Calculated properties

HSE03 predicts that the (010) surface of LaRu2B2 [Fddd] (9.1 Å film) has a calculated band gap of 0.00 eV.
MS1 gives the Mo$_{Ga}$ defect in zinc-blende GaAs [F$\bar{4}$3m] (1-in-16 replacement) a net spin moment of the cell of 1 μB and a largest spin moment on one atom of 0.776 μB.